1. SnGeO₃ (R-3): MVS strong-absorption onset (α = 10 μm⁻¹) 3.610 eV, power reflection coefficient at 589 nm 12.68 %, refractive index at a wavelength of 589 nm 2.106, 589 nm extinction coefficient 0.000, refractive index at a wavelength of 193 nm 1.765, 193 nm extinction coefficient 0.742
2. AgAlS2 (P3m1): LDA strong-absorption onset (α = 10 μm⁻¹) 2.562 eV, power reflection coefficient at 589 nm 29.76 %, refractive index at a wavelength of 589 nm 3.397, 589 nm extinction coefficient 0.114, refractive index at a wavelength of 193 nm 2.398, 193 nm extinction coefficient 2.181; vs experiment: AgAlS2 (chalcopyrite, I-42d): refractive index 2.3
3. YLuO₃ (Pnma): OFR2 strong-absorption onset (α = 10 μm⁻¹) 5.158 eV, power reflection coefficient at 589 nm 13.91 %, refractive index at a wavelength of 589 nm 2.190, 589 nm extinction coefficient 0.000, refractive index at a wavelength of 193 nm 2.703, 193 nm extinction coefficient 0.997
4. ThTlAuSe₃ (Cmcm): PBE0 strong-absorption onset (α = 10 μm⁻¹) 3.446 eV, power reflection coefficient at 589 nm 26.61 %, refractive index at a wavelength of 589 nm 3.131, 589 nm extinction coefficient 0.000, refractive index at a wavelength of 193 nm 2.095, 193 nm extinction coefficient 2.170
5. Mg₂NH (Fd-3m): HSE06 strong-absorption onset (α = 10 μm⁻¹) 3.732 eV, power reflection coefficient at 589 nm 14.94 %, refractive index at a wavelength of 589 nm 2.260, 589 nm extinction coefficient 0.010, refractive index at a wavelength of 193 nm 2.303, 193 nm extinction coefficient 1.203
6. ScVO4 (Cmcm): GAM strong-absorption onset (α = 10 μm⁻¹) 3.436 eV, power reflection coefficient at 589 nm 17.44 %, refractive index at a wavelength of 589 nm 2.434, 589 nm extinction coefficient 0.000, refractive index at a wavelength of 193 nm 2.061, 193 nm extinction coefficient 1.440
7. Cd₈ZrTi₃O₁₆ (P2): PBEsol strong-absorption onset (α = 10 μm⁻¹) 2.859 eV, power reflection coefficient at 589 nm 20.25 %, refractive index at a wavelength of 589 nm 2.636, 589 nm extinction coefficient 0.016, refractive index at a wavelength of 193 nm 1.994, 193 nm extinction coefficient 1.081
8. Cu2HfSe2S (P21/m): HSE06 strong-absorption onset (α = 10 μm⁻¹) 2.332 eV, power reflection coefficient at 589 nm 31.68 %, refractive index at a wavelength of 589 nm 3.534, 589 nm extinction coefficient 0.367, refractive index at a wavelength of 193 nm 2.129, 193 nm extinction coefficient 1.445
9. YCuMoWO₈ (P1): GW (G0W0 from r²SCAN) strong-absorption onset (α = 10 μm⁻¹) 2.106 eV, power reflection coefficient at 589 nm 26.16 %, refractive index at a wavelength of 589 nm 3.014, 589 nm extinction coefficient 0.466, refractive index at a wavelength of 193 nm 2.189, 193 nm extinction coefficient 1.465
10. Sn₄Hg₂Se₂STe₃ (Pm): SCAN+rVV10 strong-absorption onset (α = 10 μm⁻¹) 1.133 eV, power reflection coefficient at 589 nm 50.84 %, refractive index at a wavelength of 589 nm 3.695, 589 nm extinction coefficient 2.832, refractive index at a wavelength of 193 nm 1.298, 193 nm extinction coefficient 1.731
11. In₄Al₂P₂SbAs₃ (Pm): r2SCAN strong-absorption onset (α = 10 μm⁻¹) 2.154 eV, power reflection coefficient at 589 nm 34.82 %, refractive index at a wavelength of 589 nm 3.832, 589 nm extinction coefficient 0.411, refractive index at a wavelength of 193 nm 1.224, 193 nm extinction coefficient 2.519
12. BeO (P42/mnm): HSE06 strong-absorption onset (α = 10 μm⁻¹) 9.846 eV, power reflection coefficient at 589 nm 5.656 %, refractive index at a wavelength of 589 nm 1.624, 589 nm extinction coefficient 0.000, refractive index at a wavelength of 193 nm 1.718, 193 nm extinction coefficient 0.000; vs experiment: BeO (P63mc): refractive index 1.71 (average index)
13. Tl₂CdTiO₄ (I-4): mBJ strong-absorption onset (α = 10 μm⁻¹) 3.466 eV, power reflection coefficient at 589 nm 14.16 %, refractive index at a wavelength of 589 nm 2.207, 589 nm extinction coefficient 0.000, refractive index at a wavelength of 193 nm 2.068, 193 nm extinction coefficient 1.265
14. CsLiGeF₆ (C2): PBEsol strong-absorption onset (α = 10 μm⁻¹) 7.030 eV, power reflection coefficient at 589 nm 3.553 %, refractive index at a wavelength of 589 nm 1.464, 589 nm extinction coefficient 0.000, refractive index at a wavelength of 193 nm 1.666, 193 nm extinction coefficient 0.018
15. Sb₄SiSe₂S₆ (R3m): HSE06 strong-absorption onset (α = 10 μm⁻¹) 2.341 eV, power reflection coefficient at 589 nm 32.93 %, refractive index at a wavelength of 589 nm 3.677, 589 nm extinction coefficient 0.235, refractive index at a wavelength of 193 nm 1.634, 193 nm extinction coefficient 2.004
16. MgSO4 (I-4), Se substituting for S, 1 in 4: r2SCAN strong-absorption onset (α = 10 μm⁻¹) 6.977 eV, power reflection coefficient at 589 nm 3.496 %, refractive index at a wavelength of 589 nm 1.460, 589 nm extinction coefficient 0.000, refractive index at a wavelength of 193 nm 1.635, 193 nm extinction coefficient 0.001
17. Sn4MgZnO6 (Pm): HSE06 strong-absorption onset (α = 10 μm⁻¹) 2.455 eV, power reflection coefficient at 589 nm 20.13 %, refractive index at a wavelength of 589 nm 2.626, 589 nm extinction coefficient 0.059, refractive index at a wavelength of 193 nm 1.531, 193 nm extinction coefficient 0.839
18. Ag₂GeS₃ (Cmc2₁): HSE06 strong-absorption onset (α = 10 μm⁻¹) 2.791 eV, power reflection coefficient at 589 nm 21.73 %, refractive index at a wavelength of 589 nm 2.742, 589 nm extinction coefficient 0.103, refractive index at a wavelength of 193 nm 2.418, 193 nm extinction coefficient 1.417
19. Fe₂Si₇GeAs₃P₅ (P1): r2SCAN strong-absorption onset (α = 10 μm⁻¹) 2.021 eV, power reflection coefficient at 589 nm 45.41 %, refractive index at a wavelength of 589 nm 5.048, 589 nm extinction coefficient 0.643, refractive index at a wavelength of 193 nm 1.574, 193 nm extinction coefficient 3.119
20. BaSnF6 (R-3m): HSE06 strong-absorption onset (α = 10 μm⁻¹) 8.543 eV, power reflection coefficient at 589 nm 3.356 %, refractive index at a wavelength of 589 nm 1.449, 589 nm extinction coefficient 0.000, refractive index at a wavelength of 193 nm 1.543, 193 nm extinction coefficient 0.000
21. HfSn₂GeO₈ (Immm), neutral antisite germanium on the tin sublattice, 24 atoms per supercell: r2SCAN strong-absorption onset (α = 10 μm⁻¹) 4.357 eV, power reflection coefficient at 589 nm 12.94 %, refractive index at a wavelength of 589 nm 2.124, 589 nm extinction coefficient 0.001, refractive index at a wavelength of 193 nm 2.434, 193 nm extinction coefficient 0.649
22. Hf₃GeO₈ (P2): PBEsol strong-absorption onset (α = 10 μm⁻¹) 4.657 eV, power reflection coefficient at 589 nm 15.08 %, refractive index at a wavelength of 589 nm 2.269, 589 nm extinction coefficient 0.000, refractive index at a wavelength of 193 nm 2.817, 193 nm extinction coefficient 1.319
23. Lu₄Te₃S₂O₂ (C2): r2SCAN (remark: doubtful: the k-mesh, or the interpolation on it, may be too coarse) strong-absorption onset (α = 10 μm⁻¹) 1.399 eV, power reflection coefficient at 589 nm 22.92 %, refractive index at a wavelength of 589 nm 2.597, 589 nm extinction coefficient 0.734
24. lutetium tungstate (C2/c): HSE06 strong-absorption onset (α = 10 μm⁻¹) 5.439 eV, power reflection coefficient at 589 nm 12.62 %, refractive index at a wavelength of 589 nm 2.102, 589 nm extinction coefficient 0.000, refractive index at a wavelength of 193 nm 2.644, 193 nm extinction coefficient 1.067
25. Ga₂AlIn₃N₆ (P1): GW (G0W0 from HSE06) strong-absorption onset (α = 10 μm⁻¹) 3.143 eV, power reflection coefficient at 589 nm 20.53 %, refractive index at a wavelength of 589 nm 2.652, 589 nm extinction coefficient 0.104, refractive index at a wavelength of 193 nm 2.611, 193 nm extinction coefficient 0.962
26. Ir₄Bi₃SbSe₄ (R3): HSEsol strong-absorption onset (α = 10 μm⁻¹) 1.815 eV, power reflection coefficient at 589 nm 50.90 %, refractive index at a wavelength of 589 nm 5.701, 589 nm extinction coefficient 1.241, refractive index at a wavelength of 193 nm 1.709, 193 nm extinction coefficient 2.390
27. InAl2Ga2Sb5 (Imm2): evGW0@r²SCAN strong-absorption onset (α = 10 μm⁻¹) 2.266 eV, power reflection coefficient at 589 nm 36.77 %, refractive index at a wavelength of 589 nm 4.052, 589 nm extinction coefficient 0.338, refractive index at a wavelength of 193 nm 1.007, 193 nm extinction coefficient 2.604
28. Ca₂MgTeS₂ (Immm): PBEsol strong-absorption onset (α = 10 μm⁻¹) 2.992 eV, power reflection coefficient at 589 nm 23.90 %, refractive index at a wavelength of 589 nm 2.913, 589 nm extinction coefficient 0.031, refractive index at a wavelength of 193 nm 2.088, 193 nm extinction coefficient 2.343
29. Sn₂Ge₂STe₃ (Cm): r2SCAN strong-absorption onset (α = 10 μm⁻¹) 0.746 eV, power reflection coefficient at 589 nm 70.20 %, refractive index at a wavelength of 589 nm 4.617, 589 nm extinction coefficient 5.515, refractive index at a wavelength of 193 nm 1.240, 193 nm extinction coefficient 1.964
30. Mg₂Ag₄SnGeSe₈ (C2): r²SCAN-L strong-absorption onset (α = 10 μm⁻¹) 1.744 eV, power reflection coefficient at 589 nm 27.30 %, refractive index at a wavelength of 589 nm 2.650, 589 nm extinction coefficient 1.122, refractive index at a wavelength of 193 nm 2.071, 193 nm extinction coefficient 1.795
31. Ca₈BiSbTe₄Br₂ (C222): TM strong-absorption onset (α = 10 μm⁻¹) 2.071 eV, power reflection coefficient at 589 nm 29.52 %, refractive index at a wavelength of 589 nm 3.293, 589 nm extinction coefficient 0.510, refractive index at a wavelength of 193 nm 1.420, 193 nm extinction coefficient 1.825
32. In₂Sb₄O₈BrCl (I4/mmm): HSE12 strong-absorption onset (α = 10 μm⁻¹) 4.039 eV, power reflection coefficient at 589 nm 16.63 %, refractive index at a wavelength of 589 nm 2.377, 589 nm extinction coefficient 0.000, refractive index at a wavelength of 193 nm 3.036, 193 nm extinction coefficient 1.534